Computed values

Q: What does PET-OMat-S (machine-learned potential) give for KTlBr2 (P-3m1)?
A: The formation energy per atom is -1.4 eV/atom.

Task: estimate the PET-OMAD-S (machine-learned potential) result for CsGaS$_{2}$-mC16 (C2/c, #15).
Answer: formation energy per atom -1.1 eV/atom

Task: estimate the WC result for La$_{2}$ScTl$_{9}$ (P$\bar{3}$m1, #164) (remark: doubtful: it includes the strain energy of another functional's geometry).
Answer: formation energy per atom -0.3 eV/atom

Task: estimate the MACE-MPA-0 (machine-learned potential) result for VW$_{2}$Si$_{6}$ (Immm, #71).
Answer: formation energy per atom -0.4 eV/atom

Task: estimate the DFT (LDA) result for ordered K$_{1.5}$Na$_{0.5}$Se (P$\bar{4}$m2, #115).
Answer: formation energy per atom -1.2 eV/atom

Task: estimate the DFT (LDA) result for HfVS$_{4}$ (P2/m, #10) (remark: doubtful: it includes the strain energy of another functional's geometry).
Answer: formation energy per atom -1.3 eV/atom

Task: estimate the PET-MAD-S 1.6 (machine-learned potential) result for HfZr$_{3}$TiN$_{5}$ (R3m, #160).
Answer: formation energy per atom -1.9 eV/atom

Q: What does MACE-MPA-0 (machine-learned potential) give for ScGaO3 (P63/mmc)?
A: The formation energy per atom is -2.8 eV/atom.